Simulation summary

formula	symmetry	case	functional	result
CdAs<sub>2</sub>	Pna2<sub>1</sub>	temperature: 900, bands: hse06, carriers: electrons, doping: 19	strained cells' stresses (r²SCAN)	longitudinal elastic modulus (AMSET input) 80 GPa
V4CN3	P-6m2	-	r2SCAN	G 239 GPa; Young's modulus E 580 GPa
CsCu2NbTe4	Ama2	-	HSE06	theoretical smallest direct gap 1.76 eV
Sc3SiTe2	P-3m1	-	r2SCAN	total magnetic moment per atom 0.00 μB per atom